{"compound": "cubic ZrN", "system": "biaxially strained by -1% in the (001) plane", "observed": "unstrained ZrN (Fm-3m): electron–phonon coupling constant 0.67; unstrained ZrN (fcc, Fm-3m): resistivity 21 μΩ cm; unstrained ZrN (rock-salt, Fm-3m): resistivity 13.6 μΩ cm (bulk, approximate)", "method": "PBEsol", "lowest optical phonon frequency at Γ (imaginary shown as negative) [cm^-1]": 490.2, "phonon-limited in-plane resistivity ρ_ab at 300 K [μΩ·cm]": 10.06, "c-axis electron-phonon resistivity at 300 K [μΩ·cm]": 11.64, "e-ph coupling constant": 0.671, "electron mean free path at 300 K [nm]": 6.421}